DFT results

## CoMnNi₆ (space group #123)
LAK results
remark: doubtful: it includes the strain energy of another functional's geometry
formation energy: -0.06 eV/atom

## ordered SnZr₀.₅Ti₀.₅O₃ (space group #99)
GW (G₀W₀@PBEsol) results
calculated smallest direct gap: 3.255 eV

## C₃GePb₄ (space group #115), at 4 GPa
r2SCAN results
lattice constant a: 3.811 Å
lattice constant c: 11.43 Å
density: 9.379 g/cm³
mean distance to the nearest neighbour: 2.340 Å
shortest distance from Ge to its first shell of neighbours: 2.661 Å
longest distance from Ge to its first shell of neighbours: 2.661 Å

## BiFe₆Ga (space group #187), spins ferromagnetic
r2SCAN results
volume: 13.9 Å³/atom

## Sr2CaOsO6 (space group Fm-3m)
MACE-MPA-0 (machine-learned potential) results
volume: 14.4 Å³/atom

## ordered Sn₀.₅Ge₀.₂₅Si₀.₂₅ (space group #25)
MS2 results
remark: doubtful
density of states within about 0.2 eV of the Fermi level: 0.031 states/eV per atom

## CGeSi₂ (space group #156), -1.5% uniaxial strain along [0001]
PBE results
density of states within about 0.4 eV of the Fermi level: 0.165 states/eV per atom
energy relative to the unstrained cell: 1.981 meV/atom
uniaxial stress, positive in tension: -3.007 GPa

## ordered Hg₀.₅Zn₀.₅Se₀.₂₅S₀.₂₅Te₀.₅ (space group #156)
rSCAN results
volume: 28.2 Å³/atom

## BN, isolated sheet, +2.4% uniaxial strain along a shortest lattice vector
PBE results
calculated band gap: 4.61 eV

## PbZrO2Se (space group P4/mmm), at 6 GPa
PBE0 results
calculated band gap: 2.07 eV

## AlInAsSb (space group Pmm2), on the lattice of AlInPSb
MACE-MPA-0 (machine-learned potential) results
lowest optical phonon at the zone centre (negative if imaginary): 49.42 cm⁻¹

## AgCl₆Nb, isolated sheet
PBE results
calculated smallest direct gap: 1.453 eV